First-principles data

Crystal  Symmetry  Case  Functional  Remark  Result
rhombohedral Ba2PtAl2  No. 166  (11-20) slab, slab thickness = 4.3 Å  HSE06  -  average DOS within approximately ±0.2 eV of the Fermi level 0.785 states/eV per atom
rhombohedral Ru2Co2NiAl5  No. 166  (11-20) slab, slab thickness = 6.1 Å  HSE06  -  average DOS within approximately ±0.2 eV of the Fermi level 0.317 states/eV per atom
hexagonal CrRh5  No. 189  (10-10) slab, slab thickness = 8.0 Å  HSE12s  -  calculated band gap 0.00 eV
rhombohedral Mg3Zn4S2Se5  No. 160  S_{i}×, 42-atom host supercell  LDA  -  calculated max. energy gap near E_F 1.315 eV; calculated occupied-unoccupied gap 1.315 eV
rhombohedral Ti4W4C5  No. 160  -  PBEsol  -  average DOS within approximately ±0.4 eV of the Fermi level 0.457 states/eV per atom
tetragonal Ca2Ni4InSb3  No. 115  V_{Ni}× (site 1 of 3), 30-atom host supercell  PBEsol+DMFT  -  maximum dynamically screened moment of a d shell in the paramagnetic state 0.095 μB; largest instantaneous d-shell moment m_inst 0.962 μB
monoclinic TaNbO5  No. 5  -  GW (G0W0@r²SCAN)  -  calculated max. energy gap near E_F 4.331 eV; calculated occupied-unoccupied gap 4.331 eV
tetragonal Ti2IrRhNi2Al2  No. 115  -  v2-sregTM  -  average DOS within approximately ±0.4 eV of the Fermi level 0.796 states/eV per atom
tetragonal Y2Au2Sn  No. 136  -  PBEsol  -  average DOS within approximately ±0.4 eV of the Fermi level 0.467 states/eV per atom
Ca8Mg2Rh  -  (001)-cut slab, thickness ≈ 13 Å, indices referred to the ordered cell, Li substituted for the outermost Ca  HSE06  -  calculated band gap 0.00 eV
rhombohedral ZnSnSbBi  No. 160  (11-20) slab, slab thickness = 4.5 Å  PBEsol  -  ionisation energy 4.64 eV
Y2CuNi3Ge4  P-4m2  Pb substituting for Ge (site 2 of 3), 1 in 12  PBEsol  -  average DOS within approximately ±0.4 eV of the Fermi level 0.463 states/eV per atom
Si5C3  P3m1  (11-20) surface, 4.8 Å film  MS-PBEl  -  electron affinity 4.48 eV
rhombohedral VCoSi  No. 166  (11-20) slab, slab thickness = 3.7 Å  r2SCAN  doubtful: the cells may be in different spin or electronic states, so their differences needn't come from the stated change  work function Φ 4.03 eV
Al5P3AsSb  R3m  (11-20) surface, 8.0 Å film  LDA  -  electron affinity 4.50 eV
orthorhombic CuGaO2 (copper gallium oxide)  No. 33  In_{Ga}, 12.5% In-doped  r2SCAN  -  cell parameter a 5.422 Å; unit cell dimension b 6.502 Å; unit-cell edge length c 5.468 Å; mean distance between the dopant and its 4 nearest neighbours 2.079 Å; ΔV/V (per-atom volumes) 2.374 %